Relaxed structures from a DFT study of Cu on Al's site at the Al core of the 30° Shockley partial in AlSb (F-43m)

They can include metastable forms and reference structures, such as a clean host or a free molecule. Learned potentials proposed many of the starting structures, and made any amorphous part.

The defect in the perfect supercell (Al287CuSb288, charge +1, net moment 1 μB), relaxed in r2SCAN:
576
Lattice="22.7057 -21.4071 0 22.7057 21.4071 0 0 0 17.4789" pbc="T T T"
Sb 22.706 -18.731 0
Al 25.23 -17.84 0
Sb 17.662 -15.164 -0.001
Sb 25.229 -15.164 0.001
Al 20.186 -14.271 0
Al 27.753 -14.273 0.002
Sb 12.615 -11.597 -0.001
Sb 20.185 -11.594 0
Sb 27.752 -11.597 0.002
Al 15.138 -10.705 0
Al 22.709 -10.702 0.001
Al 30.278 -10.705 0.004
Sb 15.139 -8.027 0
Sb 22.711 -8.026 0.001
Al 10.09 -7.138 -0.001
Al 17.662 -7.135 0.001
Al 25.236 -7.134 0.001
Sb 10.091 -4.461 -0.001
Sb 17.661 -4.457 0
Sb 25.233 -4.459 0.001
Al 5.043 -3.57 -0.002
Al 12.614 -3.569 0
Al 20.184 -3.565 0.001
Al 27.757 -3.57 0
Sb 5.044 -0.894 -0.001
Sb 12.614 -0.891 0
Sb 20.183 -0.888 0
Sb 27.755 -0.894 0
Sb 42.888 -0.892 -0.001
Al 0.001 0 -0.001
Al 7.567 -0.003 0
Al 15.136 0.002 0
Al 22.707 0.002 0
Al 30.278 -0.005 -0.002
Al 37.846 -0.008 -0.001
Sb 7.567 2.674 0.001
Sb 15.135 2.681 0
Sb 22.705 2.678 0
Sb 30.276 2.671 -0.001
Sb 37.845 2.673 -0.001
Al 10.09 3.566 0.002
Al 17.657 3.577 -0.002
Al 25.229 3.568 0
Al 32.799 3.559 -0.002
Al 40.369 3.565 -0.001
Sb 10.089 6.243 0.003
Sb 25.227 6.244 -0.001
Sb 32.799 6.238 -0.002
Al 12.61 7.137 0.003
Al 20.179 7.143 -0.002
Al 27.75 7.134 -0.001
Al 35.321 7.132 -0.001
Sb 12.61 9.816 0.003
Sb 27.749 9.81 -0.002
Al 30.273 10.7 -0.001
Al 15.116 10.757 0
Sb 30.273 13.377 -0.002
Al 21.446 -17.838 2.185
Sb 21.446 -15.162 2.185
Sb 29.011 -15.166 2.187
Al 16.401 -14.272 2.184
Al 23.969 -14.271 2.186
Sb 16.401 -11.595 2.184
Sb 23.969 -11.595 2.186
Sb 31.534 -11.599 2.189
Al 11.353 -10.706 2.184
Al 18.924 -10.702 2.185
Al 26.493 -10.703 2.188
Sb 11.353 -8.029 2.184
Sb 18.925 -8.026 2.185
Sb 26.5 -8.028 2.184
Sb 34.063 -8.027 2.197
Al 36.596 -7.153 2.196
Al 13.876 -7.137 2.185
Al 21.448 -7.133 2.186
Al 29.027 -7.137 2.184
Sb 6.305 -4.463 2.183
Sb 13.876 -4.459 2.185
Sb 21.447 -4.457 2.186
Sb 29.021 -4.462 2.184
Sb 36.583 -4.47 2.189
Al 8.828 -3.571 2.184
Al 16.399 -3.567 2.185
Al 23.97 -3.566 2.185
Al 31.547 -3.577 2.18
Al 39.101 -3.57 2.183
Sb 1.26 -0.893 2.184
Sb 8.829 -0.894 2.185
Sb 16.398 -0.889 2.185
Sb 23.968 -0.89 2.186
Sb 31.541 -0.9 2.182
Sb 39.107 -0.892 2.185
Al 3.783 -0.002 2.184
Al 11.351 -0.002 2.185
Al 18.921 0.004 2.184
Al 26.492 -0.001 2.184
Al 34.066 -0.019 2.178
Al 41.628 0.001 2.184
Sb 3.783 2.674 2.185
Sb 11.351 2.675 2.186
Sb 18.919 2.682 2.183
Sb 26.49 2.675 2.185
Sb 34.065 2.663 2.179
Sb 41.629 2.677 2.185
Al 6.306 3.565 2.186
Al 13.873 3.568 2.186
Al 21.443 3.571 2.184
Al 29.014 3.565 2.184
Al 36.584 3.563 2.184
Sb 13.872 6.246 2.187
Sb 21.441 6.248 2.183
Sb 29.013 6.241 2.184
Sb 36.584 6.242 2.183
Al 8.827 7.133 2.188
Al 16.39 7.146 2.18
Al 23.965 7.137 2.184
Al 31.536 7.131 2.183
Sb 16.386 9.828 2.18
Sb 23.962 9.813 2.182
Sb 31.536 9.808 2.183
Al 11.35 10.704 2.189
Al 18.911 10.711 2.179
Al 26.486 10.702 2.183
Sb 18.896 13.385 2.171
Sb 26.484 13.378 2.18
Al 21.427 14.274 2.174
Al 29.009 14.268 2.183
Sb 21.439 16.948 2.182
Al 23.964 17.839 2.182
Sb 22.706 -18.731 4.37
Al 25.229 -17.84 4.37
Sb 17.662 -15.161 4.369
Sb 25.228 -15.164 4.371
Al 20.185 -14.269 4.37
Al 27.75 -14.273 4.372
Sb 12.616 -11.597 4.369
Sb 20.185 -11.593 4.37
Sb 27.751 -11.598 4.372
Al 15.139 -10.704 4.37
Al 22.709 -10.701 4.371
Al 30.273 -10.706 4.373
Sb 15.14 -8.027 4.37
Sb 22.712 -8.026 4.37
Sb 30.274 -8.031 4.374
Al 10.089 -7.139 4.369
Al 17.663 -7.134 4.371
Al 25.236 -7.134 4.37
Al 32.796 -7.139 4.376
Sb 10.09 -4.463 4.369
Sb 17.662 -4.457 4.37
Sb 25.234 -4.459 4.37
Sb 32.801 -4.463 4.371
Sb 40.366 -4.458 4.368
Al 5.044 -3.57 4.368
Al 12.613 -3.57 4.37
Al 20.184 -3.564 4.371
Al 27.757 -3.569 4.369
Al 35.322 -3.57 4.369
Sb 5.044 -0.894 4.369
Sb 12.613 -0.893 4.37
Sb 20.182 -0.886 4.37
Sb 27.755 -0.894 4.37
Sb 35.324 -0.894 4.369
Sb 42.889 -0.89 4.369
Al 0 0.001 4.369
Al 7.567 -0.003 4.37
Al 15.136 0 4.37
Al 22.707 0.002 4.37
Al 30.279 -0.005 4.368
Al 37.846 0 4.368
Sb 7.567 2.673 4.37
Sb 15.135 2.678 4.37
Sb 22.705 2.679 4.37
Sb 30.277 2.671 4.368
Sb 37.846 2.677 4.369
Al 10.089 3.565 4.371
Al 17.656 3.573 4.367
Al 25.229 3.568 4.37
Al 32.8 3.559 4.365
Al 40.368 3.57 4.369
Sb 10.089 6.241 4.372
Sb 25.226 6.244 4.369
Sb 32.8 6.237 4.367
Sb 17.655 6.251 4.366
Al 12.611 7.135 4.373
Al 20.178 7.14 4.367
Al 27.75 7.134 4.369
Al 35.322 7.133 4.369
Sb 12.612 9.81 4.373
Sb 20.176 9.816 4.366
Sb 27.749 9.81 4.368
Al 15.133 10.703 4.374
Al 22.7 10.706 4.366
Al 30.273 10.699 4.369
Sb 15.14 13.376 4.387
Sb 22.695 13.381 4.361
Sb 30.271 13.375 4.368
Al 17.657 14.274 4.368
Al 25.221 14.272 4.364
Sb 25.225 16.946 4.367
Al 20.182 17.841 4.368
Al 21.446 -17.838 6.554
Sb 21.445 -15.162 6.554
Sb 29.012 -15.165 6.556
Al 16.401 -14.269 6.554
Al 23.968 -14.271 6.555
Sb 16.401 -11.593 6.554
Sb 23.968 -11.595 6.556
Sb 31.535 -11.598 6.557
Al 11.353 -10.707 6.554
Al 18.925 -10.701 6.555
Al 26.491 -10.704 6.556
Sb 11.352 -8.03 6.554
Sb 18.927 -8.024 6.556
Sb 26.492 -8.029 6.557
Sb 34.058 -8.029 6.558
Al 13.876 -7.137 6.554
Al 21.451 -7.132 6.557
Al 29.014 -7.136 6.558
Al 36.577 -7.133 6.554
Sb 6.305 -4.463 6.553
Sb 13.876 -4.46 6.555
Sb 21.448 -4.456 6.556
Sb 29.017 -4.461 6.557
Sb 36.583 -4.458 6.553
Al 8.828 -3.571 6.554
Al 16.398 -3.566 6.555
Al 23.972 -3.566 6.556
Al 31.539 -3.57 6.555
Al 39.105 -3.567 6.552
Sb 1.262 -0.891 6.553
Sb 8.828 -0.895 6.554
Sb 16.398 -0.889 6.555
Sb 23.97 -0.891 6.555
Sb 31.539 -0.894 6.555
Sb 39.107 -0.891 6.553
Al 3.784 -0.001 6.554
Al 11.351 -0.002 6.555
Al 18.92 0.006 6.556
Al 26.494 -0.001 6.555
Al 34.061 -0.002 6.553
Al 41.629 0.002 6.553
Sb 3.784 2.675 6.554
Sb 11.351 2.674 6.555
Sb 18.918 2.685 6.556
Sb 26.491 2.675 6.555
Sb 34.062 2.674 6.553
Sb 41.629 2.678 6.553
Al 6.306 3.566 6.555
Al 13.872 3.567 6.555
Al 21.442 3.572 6.554
Al 29.015 3.563 6.554
Al 36.584 3.568 6.553
Sb 13.873 6.243 6.556
Sb 21.44 6.248 6.554
Sb 29.013 6.24 6.554
Sb 36.584 6.245 6.554
Al 8.828 7.134 6.556
Al 16.395 7.135 6.555
Al 23.964 7.138 6.554
Al 31.537 7.128 6.553
Sb 16.398 9.809 6.557
Sb 23.961 9.813 6.553
Sb 31.537 9.806 6.553
Al 11.351 10.702 6.557
Al 18.918 10.706 6.553
Al 26.486 10.703 6.553
Sb 18.924 13.381 6.551
Sb 26.482 13.378 6.551
Al 21.444 14.275 6.551
Al 29.007 14.268 6.553
Sb 21.444 16.949 6.552
Al 23.967 17.841 6.553
Sb 22.707 -18.73 8.738
Al 25.23 -17.839 8.739
Sb 17.663 -15.161 8.739
Sb 25.229 -15.164 8.74
Al 20.186 -14.269 8.739
Al 27.751 -14.273 8.74
Sb 12.616 -11.597 8.739
Sb 20.186 -11.593 8.74
Sb 27.752 -11.597 8.74
Al 15.139 -10.703 8.739
Al 22.71 -10.701 8.741
Al 30.274 -10.706 8.741
Sb 15.139 -8.027 8.74
Sb 22.713 -8.025 8.743
Sb 30.277 -8.03 8.742
Al 10.089 -7.139 8.738
Al 17.663 -7.134 8.74
Al 25.238 -7.134 8.745
Al 32.8 -7.138 8.742
Sb 10.09 -4.462 8.739
Sb 17.662 -4.457 8.74
Sb 25.234 -4.459 8.742
Sb 32.802 -4.462 8.741
Sb 40.367 -4.457 8.735
Al 5.045 -3.57 8.738
Al 12.613 -3.569 8.739
Al 20.184 -3.564 8.74
Al 27.758 -3.569 8.743
Al 35.323 -3.567 8.735
Sb 5.045 -0.894 8.739
Sb 12.613 -0.892 8.74
Sb 20.183 -0.887 8.74
Sb 27.755 -0.894 8.742
Sb 35.324 -0.892 8.737
Sb 42.89 -0.89 8.737
Al 0.001 0.002 8.738
Al 7.567 -0.002 8.739
Al 15.135 0.001 8.741
Al 22.707 0.003 8.74
Al 30.279 -0.005 8.742
Al 37.846 0.002 8.736
Sb 7.568 2.674 8.74
Sb 15.135 2.679 8.741
Sb 22.705 2.679 8.739
Sb 30.277 2.672 8.741
Sb 37.846 2.678 8.737
Al 10.089 3.566 8.739
Al 17.656 3.574 8.744
Al 25.229 3.568 8.739
Al 32.8 3.56 8.741
Al 40.369 3.571 8.738
Sb 10.09 6.242 8.74
Sb 25.227 6.244 8.739
Sb 32.8 6.238 8.741
Sb 17.654 6.254 8.746
Al 12.611 7.136 8.74
Al 20.179 7.14 8.74
Al 27.75 7.134 8.738
Al 35.322 7.134 8.738
Sb 12.612 9.812 8.741
Sb 20.177 9.816 8.741
Sb 27.749 9.81 8.738
Al 15.134 10.705 8.739
Al 22.701 10.706 8.739
Al 30.273 10.699 8.738
Sb 15.142 13.378 8.722
Sb 22.699 13.381 8.74
Sb 30.271 13.376 8.738
Al 17.659 14.274 8.733
Al 25.223 14.272 8.739
Sb 25.227 16.947 8.738
Al 20.183 17.842 8.736
Al 21.448 -17.837 10.923
Sb 21.447 -15.161 10.924
Sb 29.013 -15.165 10.924
Al 16.401 -14.271 10.923
Al 23.971 -14.27 10.924
Sb 16.401 -11.595 10.924
Sb 23.971 -11.594 10.926
Sb 31.536 -11.597 10.924
Al 11.353 -10.706 10.924
Al 18.924 -10.702 10.925
Al 26.495 -10.703 10.926
Sb 11.352 -8.029 10.924
Sb 18.925 -8.025 10.925
Sb 26.504 -8.027 10.931
Sb 34.07 -8.025 10.922
Al 13.876 -7.137 10.924
Al 21.449 -7.133 10.926
Al 29.033 -7.136 10.933
Al 36.604 -7.147 10.913
Sb 6.305 -4.462 10.923
Sb 13.876 -4.459 10.924
Sb 21.447 -4.456 10.925
Sb 29.023 -4.462 10.93
Sb 36.584 -4.465 10.915
Al 8.828 -3.57 10.924
Al 16.398 -3.567 10.925
Al 23.971 -3.566 10.926
Al 31.548 -3.576 10.931
Al 39.104 -3.567 10.92
Sb 1.261 -0.892 10.922
Sb 8.829 -0.893 10.924
Sb 16.398 -0.889 10.925
Sb 23.969 -0.89 10.925
Sb 31.542 -0.898 10.928
Sb 39.108 -0.89 10.92
Al 3.785 -0.001 10.923
Al 11.352 -0.001 10.924
Al 18.921 0.004 10.926
Al 26.492 0 10.926
Al 34.065 -0.015 10.927
Al 41.63 0.003 10.921
Sb 3.784 2.675 10.924
Sb 11.352 2.677 10.925
Sb 18.919 2.682 10.927
Sb 26.491 2.675 10.924
Sb 34.064 2.666 10.928
Sb 41.63 2.679 10.922
Al 6.307 3.566 10.924
Al 13.873 3.57 10.926
Al 21.444 3.572 10.925
Al 29.014 3.565 10.925
Al 36.584 3.565 10.922
Sb 13.872 6.249 10.926
Sb 21.441 6.248 10.925
Sb 29.013 6.241 10.924
Sb 36.584 6.243 10.924
Al 8.828 7.135 10.924
Al 23.965 7.137 10.924
Al 31.536 7.131 10.924
Al 16.389 7.152 10.932
Sb 16.385 9.834 10.936
Sb 23.963 9.813 10.924
Sb 31.536 9.808 10.924
Al 11.352 10.707 10.925
Al 18.911 10.711 10.926
Al 26.487 10.703 10.923
Sb 18.905 13.386 10.926
Sb 26.485 13.378 10.924
Al 21.432 14.275 10.926
Al 29.009 14.269 10.924
Sb 21.442 16.949 10.921
Al 23.966 17.84 10.922
Sb 22.707 -18.73 13.108
Al 25.231 -17.839 13.109
Sb 17.663 -15.163 13.108
Sb 25.231 -15.162 13.11
Al 20.186 -14.27 13.109
Al 27.755 -14.272 13.11
Sb 12.615 -11.597 13.109
Sb 20.186 -11.594 13.11
Sb 27.755 -11.595 13.111
Al 15.138 -10.705 13.109
Al 22.71 -10.701 13.11
Al 30.281 -10.703 13.11
Sb 15.138 -8.027 13.109
Sb 22.712 -8.025 13.111
Sb 30.306 -8.028 13.121
Al 32.854 -7.151 13.137
Al 10.09 -7.138 13.108
Al 17.662 -7.135 13.11
Al 25.237 -7.134 13.112
Sb 10.091 -4.461 13.109
Sb 17.661 -4.457 13.11
Sb 25.234 -4.459 13.111
Sb 32.818 -4.471 13.115
Sb 40.362 -4.458 13.105
Al 5.044 -3.57 13.108
Al 12.613 -3.569 13.109
Al 20.184 -3.565 13.11
Al 27.758 -3.57 13.113
Al 35.354 -3.606 13.128
Sb 5.045 -0.893 13.108
Sb 12.614 -0.891 13.109
Sb 20.183 -0.888 13.11
Sb 27.755 -0.894 13.11
Sb 35.332 -0.912 13.114
Sb 42.89 -0.89 13.106
Al 0.002 0.001 13.107
Al 7.568 -0.002 13.109
Al 15.136 0.002 13.11
Al 22.707 0.002 13.11
Al 30.279 -0.005 13.111
Al 37.847 -0.004 13.105
Sb 7.568 2.675 13.109
Sb 15.136 2.681 13.11
Sb 22.705 2.678 13.11
Sb 30.276 2.672 13.11
Sb 37.846 2.676 13.107
Al 10.091 3.567 13.109
Al 17.657 3.577 13.111
Al 25.229 3.569 13.109
Al 32.799 3.559 13.11
Al 40.37 3.567 13.107
Sb 10.09 6.246 13.11
Sb 25.227 6.244 13.109
Sb 32.799 6.238 13.109
Sb 17.654 6.257 13.113
Al 12.611 7.141 13.11
Al 20.179 7.143 13.109
Al 27.75 7.135 13.108
Al 35.321 7.132 13.108
Sb 12.611 9.822 13.113
Sb 20.174 9.819 13.111
Sb 27.749 9.81 13.108
Al 22.698 10.706 13.108
Al 30.273 10.7 13.108
Al 15.116 10.768 13.117
Sb 22.693 13.381 13.11
Sb 30.272 13.377 13.108
Al 17.602 14.271 13.103
Al 25.22 14.271 13.109
Sb 25.225 16.946 13.107
Al 20.181 17.842 13.104
Sb 15.051 13.454 13.162
Al 21.447 -17.84 15.293
Sb 21.446 -15.163 15.294
Sb 29.014 -15.163 15.295
Al 16.401 -14.273 15.293
Al 23.97 -14.271 15.294
Sb 16.4 -11.595 15.294
Sb 23.97 -11.595 15.295
Sb 31.536 -11.593 15.297
Al 11.352 -10.707 15.293
Al 18.924 -10.703 15.294
Al 26.495 -10.703 15.296
Al 34.061 -10.682 15.299
Sb 11.353 -8.029 15.293
Sb 18.924 -8.026 15.294
Sb 26.501 -8.027 15.296
Sb 34.176 -8.008 15.307
Cu 36.613 -7.156 15.293
Al 13.876 -7.137 15.294
Al 21.448 -7.134 15.295
Al 29.03 -7.137 15.297
Sb 36.604 -4.576 15.286
Sb 6.305 -4.462 15.293
Sb 13.876 -4.459 15.294
Sb 21.447 -4.457 15.295
Sb 29.023 -4.462 15.296
Al 8.829 -3.57 15.293
Al 16.399 -3.567 15.294
Al 23.97 -3.567 15.295
Al 31.551 -3.58 15.296
Al 39.085 -3.58 15.287
Sb 1.26 -0.892 15.293
Sb 8.829 -0.893 15.294
Sb 16.398 -0.889 15.294
Sb 23.969 -0.891 15.295
Sb 31.541 -0.901 15.295
Sb 39.104 -0.893 15.291
Al 3.785 -0.001 15.293
Al 11.352 0 15.294
Al 18.921 0.004 15.294
Al 26.492 -0.001 15.294
Al 34.065 -0.018 15.293
Al 41.63 -0.004 15.292
Sb 3.785 2.676 15.294
Sb 11.352 2.678 15.295
Sb 18.92 2.683 15.294
Sb 26.491 2.675 15.294
Sb 34.063 2.665 15.293
Sb 41.628 2.675 15.293
Al 6.309 3.567 15.294
Al 13.874 3.572 15.295
Al 21.444 3.572 15.294
Al 29.014 3.565 15.294
Al 36.584 3.562 15.293
Sb 21.441 6.248 15.293
Sb 29.012 6.241 15.293
Sb 36.583 6.241 15.293
Sb 13.872 6.253 15.296
Al 8.833 7.135 15.296
Al 23.965 7.138 15.293
Al 31.536 7.131 15.293
Al 16.389 7.16 15.294
Sb 16.376 9.845 15.295
Sb 23.962 9.813 15.292
Sb 31.536 9.808 15.293
Al 18.905 10.716 15.292
Al 26.486 10.703 15.293
Sb 18.884 13.391 15.289
Sb 26.485 13.379 15.292
Al 21.419 14.273 15.29
Al 29.009 14.269 15.293
Sb 21.436 16.948 15.291
Al 23.964 17.839 15.292
Sb 15.039 13.438 17.428
Sb 30.296 -8.031 17.477
Al 32.841 -7.156 17.462
Sb 32.814 -4.475 17.477
Sb 40.357 -4.46 17.474
Al 35.352 -3.617 17.452
Sb 35.332 -0.92 17.469
Sb 17.654 6.257 17.475
Sb 20.174 9.819 17.474
Al 22.698 10.705 17.476
Sb 22.692 13.381 17.472
Al 17.592 14.27 17.467
Al 25.219 14.271 17.475
Sb 25.224 16.946 17.476
Al 20.177 17.84 17.476
